compound & symmetry & method & remark & E_f [eV per atom] \\
\hline
rhombohedral lead zirconate & R-3 & SevenNet-l3i5 (machine-learned potential) & - & -2.42 \\
orthorhombic ordered ZnSn0.5Si0.5N2 & Pmn21 & hybrid DFT (HSE06) & - & -0.41 \\
Cu2ZnGa2S5 & Cm & DFT (PBEsol) & - & -0.64 \\
triclinic Sb2SnTe3Se2 & P1 & DFT (LDA) & doubtful: it includes the strain energy of another functional's geometry & -0.01 \\
orthorhombic La4RuCu3 & Pmm2 & vdW-DF-cx & doubtful: it includes the strain energy of another functional's geometry & -0.12 \\
orthorhombic Sc4Cu3Ag3 & Amm2 & MACE-MPA-0 (machine-learned potential) & - & -0.24 \\
orthorhombic BaZn2Si2O7 & Cmcm & MACE-MPA-0 (machine-learned potential) & - & -2.61 \\
monoclinic Lu2Zr2O7 & C2/m & r²SCAN+rVV10 & doubtful: it includes the strain energy of another functional's geometry & -3.72 \\